DFT results

| Formula | Symmetry | Functional | Complexity factor of the holes in HSE06 | Hole mass in HSE06, in the lightest direction [mₑ] | Hole mass in HSE06, in the heaviest direction [mₑ] | Least vertical distance from the holes' band to the next, near its edge, in HSE06 [eV] | Assured complexity factor of the holes in HSE06 | Assured density-of-states mass of the holes in HSE06 [mₑ] |
|---|---|---|---|---|---|---|---|---|
| tetragonal Tl2CdSnTe4 | I-42m | HSE06 | 1.4 | 0.36 | 1.86 | 0.44 | 1.4 | 0.61 |